{"formula": "rhombohedral La2TeI2", "sg": "#166", "xc": "r2SCAN+rVV10", "formation energy from the elements [eV per atom]": -1.73}